crystal  symmetry  functional  volume per atom [Å³/atom]
SrLa3MgAlO8  Amm2  DFT-HSE06  13.1
CaMgO2  Pmmn  DFT-r2SCAN  11.6
ordered InSb0.75P0.25  No. 215  DFT-HSE06  32.5
CaNi3Al2  No. 191  r2SCAN+rVV10  14.7
YCo3Ni2  P6/mmm  DFT-r2SCAN  13.6
Sr2CuZn3  No. 44  DFT-r2SCAN  24.5
Co2Sc2O3S2  Imm2  DFT-r2SCAN  14.5
CaPo  Fm-3m  DFT-r2SCAN  35.0
ordered MoSe0.5S1.5  No. 156  r2SCAN+rVV10  18.7
CuGaTeS  Cc  DFT-HSE06  22.9
HfMoSb4  Cm  r2SCANh  22.9
Fe11O12  P-1  r2SCAN+U+rVV10  10.2